Computed values

[GGA-PBE] ZrTiH2 (zirconium titanium hydride) (Pmmm), neutral vacancy on the zirconium sublattice (V_Zr), calculated in a cell of 32 atoms: mean radial displacement of the defect's first coordination shell (positive outward) = -0.188 Å, largest host-atom relaxation distance = 0.287 Å
[GGA-PBEsol] Ga3Al3As3SbP2 (P31m): theoretical Vickers hardness (H_v, empirical model) = 6.110 GPa, polycrystalline longitudinal elastic wave velocity v_l = 5.449 km s⁻¹, transverse acoustic velocity v_T in polycrystalline form = 3.086 km s⁻¹, Debye temperature Θ_D from the average sound velocity = 360.6 K
[r²SCAN] intermetallic Ag2Au (C2/c): density of states within about 0.4 eV of the Fermi energy = 0.248 states/eV per atom
[LDA] Ga4TeSe2S (P3m1), neutral gallium-on-sulfur antisite defect (Ga_S), 32-atom supercell, elemental reference states (remark: doubtful: it includes the strain energy of another functional's geometry): defect formation enthalpy ΔH_f = 2.81 eV
[PET-OMat-S (machine-learned potential)] (110) B1 manganese(II) oxide surface, film 7.9 angstroms in thickness (remark: not the ground state): surface formation energy = 1.39 J m⁻²
[PET-OMat-S (machine-learned potential)] ScAlN2 (scandium aluminum nitride) (Pna2_1), (010) slab, film 10.3 angstroms in thickness: surface formation energy = 1.67 J m⁻²
[GGA-PBE] Ga3Al2As4Sb (Imm2): E_f = -0.33 eV atom⁻¹
[GGA-PBE] Ga4AlP5 (gallium aluminum phosphide) (Imm2), (100) slab, film 5.8 angstroms in thickness: average nearest-neighbor distance = 2.359 Å, slab thickness between the outermost nuclei = 4.318 Å, minimum distance between any two atoms = 2.338 Å